Calculated properties

Formula	Space group	Functional	Remark	Result
Ga$_6$Ge$_2$BiAs$_3$(100) surface	Cm	RPBE	relaxed again to a volume 8% larger than its try's	RPBE ΔE$_{ads}$(*H) -0.19 eV; ΔE_OH* (RPBE) 0.22 eV; RPBE adsorption energy of H relative to that of OH -0.40 eV
Zn$_2$MnFe$_3$O$_8$ (zinc manganese iron oxide)	C2/m	r2SCAN+U	-	theoretical density 5.30 g/cc; energy above the convex hull of competing phases 9 meV/atom